PBEsol predicts that a (001) slab of Fe3Ni2 (t_film ≈ 13 Å, surface ∥ parent {100}_tet, Pt replacing the outermost Ni) has a magnetic moment per atom of 1.8 μ_B/atom.